DFT results

With r2SCAN meta-GGA, we obtain for a W-for-Hf substitution in Hf2InN (space group P63/mmc) (1 of 16 replaced) a mean density of states in a window of roughly ±0.4 eV centred on EF of 0.348 states/eV per atom.
Calculations on neutral La on the Cu site (8-fold site) in LaCu4Ga6 (space group P-6m2) (33-site supercell) with BEEF-vdW yield a mean density of states in a window of roughly ±0.4 eV centred on EF of 0.346 states/eV per atom.